With DFT (r2SCAN), we obtain for ZnRuF7 [Imma] a magnetic moment per atom of 0.00 Bohr magnetons per atom. Calculations on MoGa₆Al₇Sb₆As₇Se [P1, No. 1] with r2SCAN+rVV10 (remark: the magnetic order is undecided) yield a magnetic moment per atom of 0.00 Bohr magnetons per atom. With r2SCAN+rVV10, we obtain for RbTaW₂Se₆ [P6₃/mcm, No. 193] a magnetic moment per atom of 0.00 Bohr magnetons per atom. Calculations on AcPd₃ [Pm3̄m, No. 221] with DFT (r2SCAN) yield a magnetic moment per atom of 0.00 Bohr magnetons per atom. Calculations on Ba₃Sn₂As₄ [P2₁/c, No. 14] with r2SCAN+rVV10 yield a magnetic moment per atom of 0.00 Bohr magnetons per atom. Calculations on BaZr4Tc3Bi [P4/nmm] with DFT (r2SCAN) yield a magnetic moment per atom of 0.00 Bohr magnetons per atom. Calculations on PdGa₁₅O₁₇F₁₅ [P2, No. 3] with r2SCAN+rVV10 yield a magnetic moment per atom of 0.00 Bohr magnetons per atom. With r2SCAN+rVV10, we obtain for Li₄Ca₃Si₂N₆ [C2/c, No. 15] a magnetic moment per atom of 0.00 Bohr magnetons per atom. With hybrid DFT (HSE06), we obtain for Li₂CaZrF₈ [P1̄, No. 2] a magnetic moment per atom of 0.00 Bohr magnetons per atom. With hybrid DFT (HSE06), we obtain for Mg₈Si₇PoF₄₈ [R3̄, No. 148] a magnetic moment per atom of 0.00 Bohr magnetons per atom. Calculations on Ti3CuSi3 [Cmcm] with DFT (r2SCAN) yield a magnetic moment per atom of 0.00 Bohr magnetons per atom. With DFT (r2SCAN), we obtain for Pt₂Nb₇N₆ [R3m, No. 160] a magnetic moment per atom of 0.00 Bohr magnetons per atom. With DFT (r2SCAN), we obtain for Ag3PO4 [P-43n] a magnetic moment per atom of 0.00 Bohr magnetons per atom. Calculations on Tm₈Te [P6̄2m, No. 189] with DFT (r2SCAN) (remark: 4f moments left out) yield a magnetic moment per atom of 0.00 Bohr magnetons per atom. With DFT (r2SCAN), we obtain for Sc2HfPd2Sn [I41/amd] a magnetic moment per atom of 0.00 Bohr magnetons per atom. With DFT (r2SCAN), we obtain for SrCaBN₂Cl [P2₁/m, No. 11] a magnetic moment per atom of 0.00 Bohr magnetons per atom.